Simulation summary

Task: estimate the rVV10 result for Br6 Cu2 Te1 (R-3) (ε_[1-100] = -2.4%, uniaxial).
Answer: minimum optical phonon frequency ω_min at the Γ point (imaginary modes negative) 40.11 cm⁻¹

Task: estimate the DFT-PBEsol result for Al2 Ge1 Zr1 (I4/mmm).
Answer: Debye temperature (elastic) 477.7 K

Q: What does DFT (LDA) give for As2 Cd2 P1 Sb1 Si2 (C2) (+2% uniaxial deformation along [010], cell otherwise fixed)?
A: The theoretical energy gap is 0.5 eV.

Task: estimate the r2SCAN+D3(BJ)-ATM result for C4 Hf1 Si1 Ti2 (P3m1) ((0001) biaxial strain, ε = +1.6%) (remark: without LO-TO splitting).
Answer: highest optical phonon frequency at Γ 824 cm⁻¹